First-principles data

PET-OMat-S (machine-learned potential) run on Sc2S (scandium sulfide) [P6_3/mmc, #194], (10-10) slab, thickness t = 5.9 Å finished: surface energy = 0.98 J/m²
hybrid DFT (HSE06) run on ordered InP0.75As0.25 [P3m1, #156] finished: calculated widest gap near the Fermi level = 1.031 eV, calculated gap between filled and empty levels = 1.031 eV
DFT (r2SCAN) run on Hf2ZrO (hafnium zirconium oxide) [Pnna, #52], (110) slab, thickness t = 9.4 Å finished: mean distance to the nearest neighbour = 2.217 Å, distance between the film's outermost nuclei = 7.889 Å, shortest distance between two atoms = 2.113 Å
r2SCAN+rVV10+SOC run on Zr3Mo3N4 (zirconium molybdenum nitride) [R32, #155] finished: density of states within about 0.4 eV of the Fermi level = 0.473 states/eV per atom